{"compound": "Cu", "space_group": "No. 225", "system": "W_Cu–W_Cu defect pair, supercell, N_sites = 108", "method": "DFT (r2SCAN)", "W–W separation in the most stable configuration found [Å]": 2.48}